Simulation summary

Cu₃AgCd₂Si₂Te₈ (C2) / WC (remark: doubtful: it includes the strain energy of another functional's geometry) / energy relative to the composition-weighted average of Cu₂CdSiTe₄ and Ag₂CdSiTe₄ in their I-42m forms: 2.335 meV atom⁻¹
Mg2ZrRh (I4/mmm) / DFT-r2SCAN / enthalpy of formation: -0.38 eV atom⁻¹
RbGaBiH (P3m1), Te dopant on a Bi site (Te_Bi), 25% Te-doped / DFT-r2SCAN / cell length a: 4.611 Å / unit cell dimension c: 6.112 Å / change in average atomic volume: 1.229 %
Y2ZrP3 (I4/mmm), (100) surface, 7.7 Å film / DFT-HSE06 / work function φ: 3.60 eV
PdAg₅ (Cmmm), (100) surface plane, film 4.0 angstroms in thickness / DFT-HSE06 / work function φ: 4.42 eV
In3Ga2P2Sb3 (C2), neutral Ga vacancy, 30-atom cell, from the pure elements / PET-MAD-S 1.6 (machine-learned potential) / E_f: 2.74 eV
TlSe-type TlS, (101) surface plane, film 10.2 angstroms in thickness / DFT (LDA) / calculated energy band gap: 1.17 eV; vs experiment: bulk TlS (I4/mcm): band gap = 0.9 eV
SrS₃ (Aea2), (010) surface plane, film 8.1 angstroms in thickness / optB88-vdW / CBM depth below vacuum: 3.74 eV